{"compound": "CrBeEr3S7", "space_group": "P6_3", "method": "DFT-r2SCAN", "remark": "without LO-TO splitting", "highest zone-center phonon [cm-1]": 546}
{"compound": "C7H5KOS", "space_group": "C2/c", "method": "r2SCAN+rVV10", "remark": "without LO-TO splitting", "highest zone-center phonon [cm-1]": 3189}
{"compound": "TaB", "space_group": "Cmcm", "method": "HSE06+SOC", "undoped conductivity over relaxation time (c, 300 K) [×10¹⁸ per Ω m s]": 450, "undoped conductivity over relaxation time (c, 600 K) [×10¹⁸ per Ω m s]": 450, "undoped conductivity over relaxation time (c, 900 K) [×10¹⁸ per Ω m s]": 450}
{"compound": "SnAsO4F", "space_group": "Pnma", "system": "mobile electrons", "method": "HSE06+SOC", "Seebeck coefficient at 600 K (doping 1e+18 per cm³) [μV/K]": -459, "Seebeck coefficient at 600 K (doping 1e+19 per cm³) [μV/K]": -265, "Seebeck coefficient at 600 K (doping 1e+20 per cm³) [μV/K]": -100}